Computed values

Crystal & Symmetry & Case & Method & Result \\
\hline
triclinic In$_4$Al$_3$AsSb$_6$ & P1, #1 & neutral Sb vacancy (site 2 of 6), supercell of 28 atoms & hybrid DFT (HSE06) & calculated E$_{gap}$ (HOMO-LUMO) 0.000 eV \\
hexagonal Ti$_4$ZnInO$_2$ & P$\bar{6}$m2, #187 & - & DFT (LDA) & average DOS within approximately ±0.4 eV of the Fermi level 0.685 states/eV per atom \\